Simulation summary

## PbTi2O5 (Pmmn)
mBEEF results
remark: doubtful
m_e*: 1.60 m_0

## Fe4Ni5PtCu2 (I4/mmm)
r2SCAN results
remark: doubtful: it includes the strain energy of another functional's geometry
mixing enthalpy with respect to P4/mmm Fe2Ni3Cu and P4/mmm Fe2Pt3Cu: 1.894 meV/atom

## CaPd2Sb (Pnma)
PBEsol results
remark: without LO-TO splitting
highest optical phonon frequency at Γ: 230 cm⁻¹

## Sc5Sb3S (P-31m), P_{S} defect, site fraction 1/6
r2SCAN results
length of lattice vector a: 8.459 Å
c-axis lattice parameter: 6.204 Å
average bond length at the dopant site (6 nearest neighbors): 2.591 Å
ΔV/V (per-atom volumes): 0.306 %

## BaAgAlGe2 (I-4m2)
mBEEF results
D(E) averaged from about 0.4 eV below to about 0.4 eV above E_F: 0.322 states/eV per atom

## MnBe3Se4 (P-43m)
HSE06 results
remark: not the ground state
ΔH_f: -0.90 eV atom⁻¹

## Y3AuZn2Al2Ga (Amm2)
MACE-MPA-0 (machine-learned potential) results
transverse wave speed c_T in a polycrystalline solid: 2.636 km s⁻¹
Debye temperature Θ_D from the average sound velocity: 318.1 K

## ScNiCu (Cmcm)
r2SCAN+rVV10 results
volume: 14.4 Å³/atom